PET-OMat-S (machine-learned potential) gives ordered Sc₀.₃₇₅In₀.₂₅Al₀.₃₇₅N [Cm, No. 8] (+2.25% (010) biaxial strain, out-of-plane dimension fixed) a total energy per atom referenced to zero strain of 13.49 meV/atom and a mean in-plane normal stress in the tension-positive convention of 8.114 GPa.

GGA-PBEsol predicts that ordered Mg₀.₅Zn₀.₅O [Pmn2₁, No. 31] (+1% (001) biaxial strain, out-of-plane dimension fixed) (remark: without LO-TO splitting) has a highest phonon wavenumber at q = 0 (without LO–TO splitting) of 570 1/cm.